First-principles data

Formula, Symmetry, Case, Functional, Remark, Formation energy [eV]
TiMo2Si2C5, R3m, "neutral Ti vacancy, 40-atom cell, from the pure elements", rev-vdW-DF2, doubtful: it includes the strain energy of another functional's geometry, 5.16
WMoSe₂Te₂, "Pmm2, no. 25", "neutral Te-site vacancy (next to 3 Mo), 24-atom supercell, referenced to the pure elements", rVV10, -, 2.59
zinc metatitanate, "P1̄, no. 2", "neutral O-site vacancy (4-fold site), 30-atom supercell, referenced to the pure elements", SevenNet-0 (machine-learned potential), -, 4.68
Mg₂MnGaN₄, "Pmn2₁, no. 31", "neutral N-site vacancy (site 2 of 3), 32-atom supercell, referenced to the pure elements", r2SCAN+rVV10, -, 2.21
Ag5BiTe6, C2/m, "neutral Te vacancy (site 2 of 2), 36-atom cell, from the pure elements", DFT (LDA), doubtful: it includes the strain energy of another functional's geometry, 1.03
MgZrPdCu, "F4̄3m, no. 216", "neutral antisite Mg on the Pd sublattice, 32-atom supercell, referenced to the pure elements", r2SCAN+SOC, doubtful: it includes the strain energy of another functional's geometry, 1.81
MgY2HfO6, R3, "neutral Hf interstitial, 40-atom cell, from the pure elements", DFT (r2SCAN), -, 6.42
Y₂ScCu₃, "P4/mmm, no. 123", "neutral Sc-site vacancy, 24-atom supercell, referenced to the pure elements", DFT (LDA), doubtful: it includes the strain energy of another functional's geometry, 2.79
La₂Pt₄Ga₃Si, "C222, no. 21", "neutral Ga-site vacancy (5-fold site), 30-atom supercell, referenced to the pure elements", r2SCAN+SOC, doubtful: it includes the strain energy of another functional's geometry, 2.20
Ti₃AlB₄, "Pmmm, no. 47", "neutral B-site vacancy (8-fold site), 32-atom supercell, referenced to the pure elements", DFT-PBEsol, -, 2.96
Co₂Pt₃Ni, "P3̄, no. 147", "neutral Pt-site vacancy, 36-atom supercell, referenced to the pure elements", SevenNet-l3i5 (machine-learned potential), -, 1.05
WMoGeSi₃, "P4/mmm, no. 123", "neutral Si-site vacancy (next to 4 Ge, 1 Mo, 1 Si and 4 W), 48-atom supercell, referenced to the pure elements", hybrid DFT (HSE06), doubtful: it includes the strain energy of another functional's geometry, 2.51
CsTlZn₂Sb₂, "P3̄m1, no. 164", "neutral antisite Zn on the Sb sublattice, 24-atom supercell, referenced to the pure elements", vdW-DF-C09, doubtful: it includes the strain energy of another functional's geometry, 2.23
YRh₅SnP₂, "P4/mmm, no. 123", "neutral antisite Rh on the Sn sublattice, 36-atom supercell, referenced to the pure elements", hybrid DFT (HSE06), doubtful: it includes the strain energy of another functional's geometry, 3.92
Zn₂GeSiN₄, "I4̄2m, no. 121", "neutral antisite Si on the Ge sublattice, 40-atom supercell, referenced to the pure elements", SCAN, doubtful: it includes the strain energy of another functional's geometry, -2.38
MgSb2F8, -, "neutral F vacancy (site 3 of 3) in a sheet, 33-atom cell, from the pure elements", DFT-PBEsol, -, 4.60
InAl₅P₆, "C222, no. 21", "neutral P self-interstitial, 24-atom supercell, referenced to the pure elements", vdW-DF3-opt1, -, 3.22
NbWRu₂O₈, "Pmmm, no. 47", "neutral O-site vacancy (next to 2 Ru and 1 W), 36-atom supercell, referenced to the pure elements", DFT (LDA), doubtful: it includes the strain energy of another functional's geometry, 4.81
InGaSeTe, "R3m, no. 160", "neutral In-site vacancy (next to 1 Ga and 3 Te), 32-atom supercell, referenced to the pure elements", MS0, doubtful: it includes the strain energy of another functional's geometry, 2.23
YPdAs, "P4/nmm, no. 129", "neutral He interstitial, 24-atom supercell, referenced to the pure elements", PET-MAD-S 1.6 (machine-learned potential), -, 1.43
Y5Sc3Sb8, R-3m, "neutral Sc-on-Y antisite (site 2 of 3), 32-atom cell, from the pure elements", DFT-PBEsol, -, 0.37
KOsF6, R-3, "neutral F vacancy, 24-atom cell, from the pure elements", DFT-PBEsol, -, 4.30
SnGe₄Se₃Te₂, "Cm, no. 8", "neutral antisite Te on the Ge sublattice (site 4 of 4), 30-atom supercell, referenced to the pure elements", AM05, doubtful: it includes the strain energy of another functional's geometry, 1.39
GaAl₂AsSb₂, "Cm, no. 8", "neutral antisite Sb on the Al sublattice (next to 1 As and 3 Sb), 36-atom supercell, referenced to the pure elements", DFT (r2SCAN), -, 2.35